Calculated properties

Calculations on the dissociation step *SiH(CH₃)₃ → *SiH(CH₃)₂ + *CH₃ on the (110) facet of Mo with RPBE//rev-vdW-DF2 (remark: it probably has a faster way to split) yield a saddle-point energy with respect to the gaseous reactant of 1.62 eV.

With r²SCAN+rVV10//rev-vdW-DF2, we obtain for the reaction H2O* → OH* + H* on Ru(0001) precovered with 1.3 PhEt per nm² (1.59 nm² cell, PhEt: ethylbenzene) (remark: the same calculation in rev-vdW-DF2 missed its lab check on clean surfaces' barriers; any barrier to entering the layer is left out) a saddle-point energy with respect to the gaseous reactant of -0.04 eV.

With RPBE//rev-vdW-DF2, we obtain for the reaction Rh(C2H4)2(Cp)* → Rh(cyclo[CCHCHCHCH])(C2H4)2* + H* on Rh(111) precovered with 5.1 H per nm² (1.57 nm² cell) (remark: any barrier to entering the layer is left out) a saddle-point energy with respect to the gaseous reactant of 0.86 eV.

Calculations on the reaction Ir(MeCp)(chd)* → Ir(chd)* + (MeCp)* on Ir(111) precovered with 1.2 (MeCp) per nm² (1.61 nm² cell, chd: 1,3-cyclohexadiene) with optB88-vdW//rev-vdW-DF2 (remark: the same calculation in rev-vdW-DF2 missed its lab check on clean surfaces' barriers; the path may rise further; any barrier to entering the layer is left out; only an estimate, as no saddle converged) yield a saddle-point energy with respect to the gaseous reactant of 0.02 eV.